Simulation summary

r2SCAN gives RbBiIn2O6 [R-3] a total magnetic moment per atom of 0.0 μ_B/atom. HSE06 predicts that cesium hydride (CsH) [Pm3̄m, #221] has a calculated direct gap E_g^dir of 1.77 eV. Measurements on CsH (Fm-3m) find a band gap of 4.4 eV (at zero pressure). r2SCAN gives bazirite (barium zirconium silicate) a volume per atom of 14 Å3/atom. r2SCAN+rVV10 predicts that Co2S3 [R-3c] has a calculated density of 5.14 g/cm³, a ΔE vs. competing phases of 15 meV/atom and a cohesive energy E_c of 4.37 eV atom⁻¹. In the lab, Co2S3 (cubic) shows a density of 4.8 g/cm³ (298 K). r2SCAN gives Ho₂Cu₄Ge₃Si [P4mm, #99] (remark: 4f moments left out) a total magnetic moment per atom of 0.0 μ_B/atom. r2SCAN gives Li₂CdSi [R3̄m, #166] a G of 38 GPa and an elastic modulus (E) of 91 GPa. PBE gives NbNiP [Pnma, #62] a volume per atom of 13 Å3/atom. r2SCAN+rVV10 predicts that TaS₄ [P2/m, #10] has a ΔE_f of -0.7 eV atom⁻¹. PBE0 predicts that potassium tetrafluoroiodate (KIF₄) [P4/mmm, #123] has a calculated direct gap E_g^dir of 4.62 eV, a calculated density of 3.04 g/cm³ and a ΔE vs. competing phases of 28 meV/atom. PBE gives ordered Hf₀.₅Ti₂.₅Sb [P4̄m2, #115] a total magnetic moment per atom of 0.0 μ_B/atom. r2SCAN gives Mn₂Be₃Ge [P6₃/mmc, #194] a G of 105.9 GPa and an elastic modulus (E) of 239 GPa. r2SCAN predicts that Ta₅GeC₄ [R3̄m, #166] (no spin) has a volume per atom of 12 Å3/atom.